NiPd2 (I4/mmm)
functional: DFT-r2SCAN
permittivity at 633 nm (ε1): -15
permittivity at 633 nm (ε2): 19

ZnPaMo2O8 (I-4)
functional: r2SCAN+U
net moment: 0.25 μB/atom

Th2CoB10 (Pbam)
functional: DFT-r2SCAN
interband ε2 (3 eV): 11
interband ε2 (5 eV): 10

RhIn3 (P4_2/mnm)
functional: DFT-r2SCAN
electrons per atom (filled shells, Rh 4d): 8.5
band centre from the Fermi level (filled shells, Rh 4d): -3.00 eV
electrons per atom (filled shells, In 5s): 1.1
band centre from the Fermi level (filled shells, In 5s): -5.95 eV
electrons per atom (filled shells, In 5p): 1.9
band centre from the Fermi level (filled shells, In 5p): -3.69 eV

CaAgIn6 (Cmmm)
functional: DFT-r2SCAN
interband ε2 (0.5 eV): 168
interband ε2 (0.75 eV): 97
interband ε2 (1 eV): 56
interband ε2 (1.25 eV): 49
interband ε2 (1.5 eV): 40
interband ε2 (2 eV): 17

K2Ba2NpO6 (C2/m)
functional: DFT-r2SCAN
magnetisation: 0.050 T

Mg14CuSn (P-6m2), 119Sn Mössbauer spectroscopy
functional: DFT-r2SCAN
isomer shift against CaSnO3 or SnO2 (Sn): 2.25 mm/s
quadrupole splitting (Sn): -0.25 mm/s
field gradient Vzz (Sn): 2.98 ×10²¹ V/m²
field gradient's asymmetry (Sn): 0.00

AgCuZrSe3 (P21/m)
functional: r2SCAN shifted to the HSE06 gap
refractive index at 589 nm (at 10° from a): 3.95
refractive index at 589 nm (at 25° from c): 4.11
refractive index at 589 nm (along b): 4.23

C5H3ClCuNS (P21/c)
functional: r2SCAN+rVV10 shifted to the HSE06 gap
refractive index at long wavelengths: 2.18
electronic permittivity: 4.75
refractive index at 589 nm: 2.47
birefringence at long wavelengths: 0.512
birefringence at 589 nm: 0.783
onset of direct absorption at 1 per μm: 2.27 eV

RuPd2Pt (P4mm)
functional: DFT-r2SCAN
field gradient Vzz (Ru): -1.39 ×10²¹ V/m²
field gradient's asymmetry (Ru): 0.00
quadrupole coupling size (Ru): 15.5 MHz
highest NQR line (Ru): 4.64 MHz

LiMnCl4 (P-1)
functional: r2SCAN+U+rVV10
electron mass (at 3° from [110]): 1.4 m_e
electron mass (at 23° from c): 8.2 m_e
electron mass (at 34° from the normal to the bc plane): 19 m_e

Ti2CuAl3 (R-3m)
functional: DFT-r2SCAN
plasma frequency: 3.47 eV
rms Fermi velocity: 4.22 ×10⁵ m/s
resistivity times mean free path: 17.8 ×10⁻¹⁶ Ω m²
lowest plasma frequency: 3.33 eV
highest plasma frequency: 3.74 eV
resistivity times mean free path along best axis: 15.1 ×10⁻¹⁶ Ω m²

C8H9N3O2S2 (P-1)
functional: r2SCAN+rVV10
energy above hull: 252 meV/atom
cohesive energy: 4.69 eV/atom
density: 1.70 g/cm³

Fe3PtAs4 (Pm)
functional: r2SCAN+SOC
orbital moments (spins along [0.03 0 1], Pt): 0.003 μB
orbital moments (spins along b, Pt): 0.001 μB

AuP10 (P-1)
functional: r2SCAN+rVV10
mean Bader charge (Au): -0.16 e
mean Bader charge (P): 0.02 e

Zr5Rh2In4 (Pbam)
functional: DFT-r2SCAN
electrons per atom (filled shells, In 5p): 2.3
band centre from the Fermi level (filled shells, In 5p): -2.83 eV